{"formula": "rock-salt CdSe", "case": "Au_Cd, 1 in 16", "xc": "HSE06", "remark": "doubtful: it includes the strain energy of another functional's geometry", "substitutional energy [eV]": 1.80}
{"formula": "triclinic Zn₁₂Sb₅As₃O₂₄", "sg": "P1", "xc": "SevenNet-0+D3(BJ) (machine-learned potential)", "compression modulus [GPa]": 22}
{"formula": "tetragonal FeRuLaSi₂(100) surface", "sg": "I-4m2", "case": "8.2 Å film", "xc": "MACE-MPA-0 (machine-learned potential)", "surface energy γ [J/m^2]": 1.62}
{"formula": "Sc3NiGa3Ge2", "sg": "P-62m", "case": "(10-10) surface, 5.7 Å film", "xc": "HSEsol", "N(E) within ~0.2 eV of EF [states/eV per atom]": 0.271}
{"formula": "Hf2PdNi3Al2", "sg": "P3m1", "case": "(11-20) surface, 10.2 Å film", "xc": "r2SCAN+rVV10", "surface energy γ [J/m^2]": 2.41}
{"formula": "Bi3TaO7", "sg": "C2221", "case": "neutral Ta vacancy, 44-atom cell, from the pure elements", "xc": "MACE-MPA-0 (machine-learned potential)", "formation energy E_f [eV]": 13.01}
{"formula": "tetragonal In₃Ti₂", "sg": "P4/m", "case": "vanadium replacing titanium, 1 in 12", "xc": "PBEsol", "substitutional energy [eV]": 1.08}
{"formula": "monoclinic Au₅Hf(100) surface", "sg": "C2/m", "case": "17.6 Å film", "xc": "HSE06", "work function Φ [eV]": 4.91}
{"formula": "monoclinic SiSSe", "sg": "P2₁/c", "case": "isolated sheet, 2 layers", "xc": "rVV10", "calculated Eg (direct) [eV]": 2.703}
{"formula": "cubic ordered Mg₀.₅Zn₀.₅La", "sg": "Fm-3m", "xc": "SCAN+rVV10", "N(E) within ~0.2 eV of EF [states/eV per atom]": 0.967, "mean Fermi speed [10⁵ m/s]": 3.463}
{"formula": "tetragonal Ga₃InMg₄Ba₂", "sg": "P-4m2", "case": "Ge_In, 1 in 4", "xc": "r2SCAN+SOC", "N(E) within ~0.4 eV of EF [states/eV per atom]": 0.588}
{"formula": "trigonal AlCu₆Y₂", "sg": "P-3m1", "xc": "PBEsol+SOC", "N(E) within ~0.4 eV of EF [states/eV per atom]": 0.508}